## amorphous Si4O5N2, reaction Si-N + NH3 → Si-NH2 + H-N of one molecule with one Si-N bond, at one 1.71 Å bond picked as typical, with the attacked Si bonded to 4 N, and the leaving N to 3 Si at angles of 113° and 129° to the bond
transition-state theory on r2SCAN+rVV10 results
remark: not checked against measurements; a learned potential made the glass; other bonds change too; includes the molecule's move from another atom, where it may react more easily; rough, as the saddle's unstable mode wasn't resolved; the attacked bond doesn't fully break; no tunnelling or back reaction
log₁₀(k0/s⁻¹) at 25 °C, with the zero-point term absorbed into the prefactor k0: 13.6
lg k at 400 °C (rate constant k in s⁻¹, reactant molecule already beside the bond): 3.3
log₁₀(k0/s⁻¹) at 400 °C, with the zero-point term absorbed into the prefactor k0: 13.0
lg k at 900 °C (rate constant k in s⁻¹, reactant molecule already beside the bond): 7.3
log₁₀(k0/s⁻¹) at 900 °C, with the zero-point term absorbed into the prefactor k0: 12.9

## Cu2O(100) slab with 5.6 bridge-bonded OH per nm² (native Cu oxide model), reaction Ru(tmm)(CO)3 → Ru(tmm)(CO)2* + CO (Ru(tmm)(CO)3 = tricarbonyl(trimethylenemethane)ruthenium) at a full inhibitor layer of 3-hexyne (bound by hexyne + H* → C6H11*; 2.8 per nm²), simulation cell cross-section 1.43 nm²
HSE06-D3(BJ)//r2SCAN+rVV10 results
remark: not checked against measurements
reaction energy with the products still adsorbed, referenced to the separated reactants: 2.46 eV